Computed values

Compound; Symmetry; System; Theory; Remark; Result
cubic yttrium oxide; -; iridium replacing yttrium (IrY), on the 8a site with 6 O neighbours at a mean 2.28 Å; HSE; this charge state isn't settled; "nearest-neighbour Ir–O distance, charge state -3 1.99 Å; Ir off-site displacement, q = -3 1.32 Å; nearest-neighbour Ir–O distance, charge state -4 2.05 Å; Ir off-site displacement, q = -4 1.42 Å"
cubic strontium titanate; Pm-3m; iridium replacing strontium (IrSr); r²SCAN; -; "nearest-neighbour Ir–O distance, charge state +1 1.94 Å; Ir off-site displacement, q = +1 1.05 Å; nearest-neighbour Ir–O distance, charge state -1 2.05 Å; Ir off-site displacement, q = -1 1.63 Å"